Simulation summary

According to GGA-PBEsol, W3OsS4 (P-1, no. 2) has a lowest zone-center optical phonon frequency (negative if imaginary) of 84.60 1/cm.